With vdW-DF-C09, we obtain for Nb_Mo in W5Mo2 (I4/mmm) (Nb doping level: 25%) a density of states within about 0.4 eV of the Fermi level of 0.482 states/eV per atom.
Calculations on metallic rhodium (Fm-3m) with r2SCAN yield a density of states within about 0.4 eV of the Fermi level of 1.343 states/eV per atom.
Calculations on Ta5Nb (P2/m) with rSCAN yield a density of states within about 0.4 eV of the Fermi level of 1.241 states/eV per atom.
Calculations on Al_Mg× in MgAl2 (I4/mmm) (calculated in a cell of 27 atoms) with PBEsol yield a density of states within about 0.4 eV of the Fermi level of 0.399 states/eV per atom.
Calculations on V_Ti× in ordered Hf0.5Ti0.5Se2 (P-3m1) (calculated in a cell of 24 atoms) with PBE+D3(BJ) yield a density of states within about 0.4 eV of the Fermi level of 0.403 states/eV per atom.
Calculations on Hf substituting for Ti in TiNi2In (Fm-3m) (12.5% Hf) with r2SCAN yield a density of states within about 0.4 eV of the Fermi level of 0.737 states/eV per atom.
With PBEsol, we obtain for Se_Te× in Cd3SeTe2 (C2) (calculated in a cell of 24 atoms) (remark: doubtful: the average over energy may be far from the value at the Fermi level itself, and can even change the other way) a density of states within about 0.4 eV of the Fermi level of 0.016 states/eV per atom.
Calculations on Bi_Sn in GeSiCSn (R3m) (1 of 7 replaced) with PBE+D3(BJ) (remark: doubtful) yield a density of states within about 0.4 eV of the Fermi level of 0.136 states/eV per atom.
Calculations on Ir_Pd× (7-fold site) in IrPd2NiGe2 (P21/m) (calculated in a cell of 24 atoms) with vdW-DF-cx yield a density of states within about 0.4 eV of the Fermi level of 0.480 states/eV per atom.
With PBE, we obtain for LiAlPI (R3m) a density of states within about 0.4 eV of the Fermi level of 0.189 states/eV per atom.
Calculations on Si2CGe (Pmc21) with GFN1-xTB (tight binding) yield a density of states within about 0.4 eV of the Fermi level of 0.034 states/eV per atom.
Calculations on titanium(II) selenide (Pnma) with GFN1-xTB (tight binding) (remark: doubtful: it relaxed to a cell whose proportions differ from the given one's by over 8%) yield a density of states within about 0.4 eV of the Fermi level of 3.210 states/eV per atom.
Calculations on O_P in ordered In0.5Ga0.5P (R-3m) (1 of 14 replaced) with PBEsol yield a density of states within about 0.4 eV of the Fermi level of 0.407 states/eV per atom.
Measurements on Li (bcc, Im-3m) find a shear modulus of 4.3 GPa and a Young's modulus of 11.47 GPa (83 K). Calculations on Li (Fm-3m) with r2SCAN yield a density of states within about 0.4 eV of the Fermi level of 0.476 states/eV per atom, a shear modulus (Hill average) of 5.41 GPa, a Young's modulus (Hill average) of 14.29 GPa, an elastic constant C11 of 15.62 GPa, an elastic constant C12 of 11.93 GPa and an elastic constant C44 of 10.70 GPa.
Calculations on Ga substituting for Cu (8-fold site) in Cu2SeTe (Pmm2) (1 in 16) with r2SCAN yield a density of states within about 0.4 eV of the Fermi level of 0.364 states/eV per atom.
With LDA, we obtain for Mg_Ti (site 1 of 3) in Ti5Al2C3 (R-3m) (1 of 20 replaced) a density of states within about 0.4 eV of the Fermi level of 0.338 states/eV per atom.